Within r²SCAN, Co2MoMn (P4/mmm) (remark: doubtful) is found to have an atomic volume of 12 Å³ per atom.
Al5Ni4Rh (P4/mmm) was studied in GGA-PBEsol, where its lowest Γ-point phonon frequency excluding acoustic modes (imaginary reported as negative) equals 90.93 cm^-1, its e-ph resistivity at 300 K (I ∥ ab) equals 7.996 uOhm cm, its 300 K lattice-scattering resistivity along c equals 8.976 uOhm cm, its λ equals 0.259 and its electron mean free path λ (300 K) equals 15.86 nm.